Simulation summary

| Crystal | Case | Theory | Remark | Electron barrier with polarization pointing away from the electrode minus that with it pointing toward the electrode [eV] |
|---|---|---|---|---|
| orthorhombic (Pca2_1) HfO2(001) ferroelectric capacitor with Pd(111) electrodes at zero bias | single-domain slab with 8 cation planes, fcc palladium strained to fit it, atomically abrupt interfaces, polarization measured from the cubic fluorite structure | LDA on r2SCAN+rVV10 geometries | the same calculation in r2SCAN+rVV10 missed its lab check; the electrode is strained by up to 5.3%; an electrode reconstructed; includes any change in the interface's bonding | -0.70 |